Calculated properties

Pm-3m KZnF3(110) on Pbcn Rh2S3(100) | r2SCAN+rVV10 with HSE06 band edges | valence band offset of KZnF$_{3}$ with respect to Rh$_{2}$S$_{3}$: -3.67 eV | conduction band offset of KZnF$_{3}$ with respect to Rh$_{2}$S$_{3}$: 1.56 eV
GaAs(110)/ZnSe(110) interface | r2SCAN+rVV10 | W$_{sep}$: 1.35 J m-2 | minimum atom–atom separation across the interface: 2.40 Å | interface dipole energy: 0.01 eV
ZnGeAs$_{2}$(110)/CuAlSe$_{2}$(110) junction | r2SCAN+rVV10 with dielectric-dependent hybrid r2SCAN band edges (remark: not checked against measurements) | valence band offset of ZnGeAs$_{2}$ with respect to CuAlSe$_{2}$: 0.82 eV | conduction band offset of ZnGeAs$_{2}$ with respect to CuAlSe$_{2}$: -0.76 eV
WIr on top of InAs(100) | DFT (r2SCAN) | interface energy: 1.30 J m-2
P6/mmm TiB2(0001) on Pnma Sb2S3(100) | r2SCAN+rVV10 | closest atomic contact across the interface: 2.33 Å | interface dipole potential: -0.54 eV
Pt$_{2}$Sn$_{3}$ on top of Si(100) | r2SCAN with HSE06 band edges (remark: this method failed its lab check) | Schottky barrier to the conduction band: 0.75 eV | Schottky barrier to the valence band: 0.37 eV
ZrS$_{2}$(0001)/hexagonal MoS$_{2}$(0001) junction | r2SCAN+rVV10 with HSE06 band edges | valence band offset of ZrS$_{2}$ with respect to MoS$_{2}$: -1.04 eV | conduction band offset of ZrS$_{2}$ with respect to MoS$_{2}$: -0.81 eV
Ni$_{3}$C(10-14)/RuAl(100) interface | r2SCAN+rVV10 | W$_{sep}$: 4.85 J m-2 | closest atomic contact across the interface: 1.97 Å | work function difference (Ni$_{3}$C minus RuAl): 0.26 eV
Mo(110)/BAs(110) interface | r2SCAN+rVV10 | closest atomic contact across the interface: 2.18 Å | interface dipole potential: -0.22 eV
amorphous Ga0.8Nb0.2O1.7 on monolayer MoS2 | dielectric-dependent PBE0 (remark: a learned potential made the glass; this method failed its lab check) | calculated E$_{g}$,ins: 5.406 eV
H in Ag at 400 K | DFT (r2SCAN) | ΔG$_{seg}$ at grain boundaries: -0.004 eV | segregation energy at the most favorable site: -0.237 eV | solute misfit volume: 3.135 Å3
a-Sc$_{0.7}$Ga$_{0.3}$O$_{1.5}$/GaN interface | dielectric-dependent PBE0 (remark: a learned potential made the glass) | calculated E$_{g}$,ins: 5.711 eV
MgTe0.8125Se0.1875/Al0.6875In0.3125Sb interface, (110) orientation, at the in-plane lattice constant of MgTe0.8125Se0.1875 | HSE06 + SOC (remark: this method failed a lab check: barrier for electrons) | conduction band offset of Al0.6875In0.3125Sb with respect to MgTe0.8125Se0.1875: -0.239 eV
Zn$_{3}$Mo$_{2}$O$_{9}$(001)/CaMoO$_{4}$(001) junction | r2SCAN+rVV10 with HSE06 band edges | valence band offset of Zn$_{3}$Mo$_{2}$O$_{9}$ with respect to CaMoO$_{4}$: 1.11 eV | conduction band offset of Zn$_{3}$Mo$_{2}$O$_{9}$ with respect to CaMoO$_{4}$: 0.69 eV
MoNi$_{4}$ on top of ZnO(000-1) | r2SCAN with HSE06 band edges (remark: this method failed its lab check) | Schottky barrier to the conduction band: -0.19 eV | Schottky barrier to the valence band: 2.69 eV
Cd$_{0.875}$Hg$_{0.125}$Te/CdTe interface, (110) orientation, at the in-plane lattice constant of CdTe | HSE06 + SOC | conduction band offset of CdTe with respect to Cd0.875Hg0.125Te: 0.183 eV | valence band offset of Cd0.875Hg0.125Te with respect to CdTe: 0.070 eV | calculated bandgap of Cd0.875Hg0.125Te: 1.013 eV | calculated bandgap of CdTe: 1.266 eV
InAs(110)/Pb$_{2}$OClF(001) interface | r2SCAN+rVV10 | W$_{sep}$: 0.51 J m-2 | closest atomic contact across the interface: 2.22 Å | interface dipole potential: 0.50 eV
R-3m CdCN2(01-12) on I4/mmm Ba4Sb2O(001) | r2SCAN+rVV10 with HSE06 band edges | valence band offset of CdCN$_{2}$ with respect to Ba$_{4}$Sb$_{2}$O: -1.15 eV | conduction band offset of CdCN$_{2}$ with respect to Ba$_{4}$Sb$_{2}$O: 1.50 eV
a-HfO$_{2}$/crystalline Au$_{3}$Ta interface, with 7 O/nm² at the interface | r2SCAN with HSE06 band edges (remark: a learned potential made the glass; doubtful) | Schottky barrier to the valence band: 2.491 eV
Ge$_{0.46875}$Si$_{0.53125}$/Sn$_{0.09375}$Si$_{0.90625}$ interface, (001) orientation, at the in-plane lattice constant of Si$_{0.5}$Ge$_{0.5}$ | HSE06 + SOC | conduction band offset of Sn0.09375Si0.90625 with respect to Ge0.46875Si0.53125: -0.217 eV | valence band offset of Ge0.46875Si0.53125 with respect to Sn0.09375Si0.90625: 0.101 eV | calculated bandgap of Ge0.46875Si0.53125: 0.955 eV | calculated bandgap of Sn0.09375Si0.90625: 0.839 eV
InTaO$_{4}$(110)/LuNiSb(110) interface | r2SCAN+rVV10 | W$_{sep}$: 2.03 J m-2 | closest atomic contact across the interface: 2.07 Å | interface dipole potential: -0.02 eV
TaC on top of Si(110) | DFT (r2SCAN) | interface energy: 1.03 J m-2
P4/mmm CoPt(101) on P-3m1 SrMg2Bi2(0001) | r2SCAN+rVV10 with HSE06 band edges (remark: this method failed a lab check: a barrier's change between two metals on one substrate) | Schottky barrier to the conduction band: 0.34 eV
a-Al$_{2}$O$_{3}$/CdRu interface | DFT (r2SCAN) (remark: a learned potential made the glass; this method failed a lab check: effective work function on HfO₂) | EWF: 3.897 eV